Calculated properties

| compound | space group | theory | result |
|---|---|---|---|
| Sc2NiPd | No. 225 | DFT-r2SCAN | mean Bader basin volume (Sc) 10.9 Å³; mean Bader basin volume (Ni) 20.6 Å³; mean Bader basin volume (Pd) 24.9 Å³ |
| Na2SrUTe4 | I-4m2 | r2SCAN+rVV10 | mean Bader basin volume (Na) 10.3 Å³; mean Bader basin volume (Sr) 19.5 Å³; mean Bader basin volume (U) 23.7 Å³; mean Bader basin volume (Te) 50.4 Å³ |
| BaCa2SbAs | No. 99 | r2SCAN+rVV10 | mean Bader basin volume (Ba) 34.7 Å³; mean Bader basin volume (Ca) 16.6 Å³; mean Bader basin volume (Sb) 70.0 Å³; mean Bader basin volume (As) 58.0 Å³ |
| CsAlThSe4 | No. 11 | r2SCAN+rVV10 | mean Bader basin volume (Cs) 38.9 Å³; mean Bader basin volume (Al) 5.7 Å³; mean Bader basin volume (Th) 22.2 Å³; mean Bader basin volume (Se) 37.4 Å³ |